Computed values

Sc₅Tl₄ (P6₃/mcm) by r2SCAN+rVV10 (remark: the magnetic order is undecided) -> net spin moment 0.10 μB per atom
Ag₇CuGe₄Se₄S₈ (P1) by r2SCANh -> net spin moment 0.00 μB per atom
ErZr₃Ir₂ (Fd-3m) by r²SCAN (remark: 4f moments left out) -> net spin moment 0.00 μB per atom
cobalt phosphoselenide (CoPSe) (Pbca) by r2SCAN+rVV10 -> net spin moment 0.00 μB per atom